Calculated properties

r²SCAN+rVV10 gives a single Al atom adsorbed on the Mo(110) surface at a biaxial tensile strain of 1.5% a distance to the nearest Mo atom (at its lowest site) of 2.54 Å, a height above the clean surface's outermost atom (at its lowest site) of 1.90 Å, a Bader charge (at its lowest site) of 0.55 e and a magnitude of its Hirshfeld spin moment (at its lowest site) of 0.00 μB.